Calculated properties

crystal; symmetry; case; functional; result
Ti3Te2; I4/mmm; -; r²SCAN+rVV10; "crystal density 6.01 g/cm^3; E_hull (compound itself excluded from the hull) 76 meV per atom; E_coh per atom 4.59 eV atom⁻¹; DOS(EF) 0.68 per eV per atom"
Zr2Ge2SbTe; P4/nmm; -; r²SCAN+rVV10; "shear modulus of elasticity 54 GPa; Young's modulus 125 GPa"
Al4Ga3MgLi7O15; C2/m, #12; neutral vacancy on the gallium sublattice (V_Ga), Ga-rich limit; r2SCAN; E_form 9.13 eV
Ni2La2Se; P6_3/mmc, #194; -; r2SCAN; E_form -1.05 eV atom⁻¹
SnReTa2; P4/nmm, #129; -; r2SCAN; atomic volume 19.1 Å3/atom
GaInTi6(110) slab; Pm-3, #200; -; PBEsol; surface energy γ 2.14 J/m2
ScAlN2; P3m1; -; HSE06; "calculated minimum direct energy gap 4.63 eV; crystal density 3.70 g/cm^3; E_hull (compound itself excluded from the hull) 217 meV per atom"
Y4Si2O7N2; P21/c; -; r2SCAN; "crystal density 4.57 g/cm^3; E_hull (compound itself excluded from the hull) 6 meV per atom; E_coh per atom 6.88 eV atom⁻¹"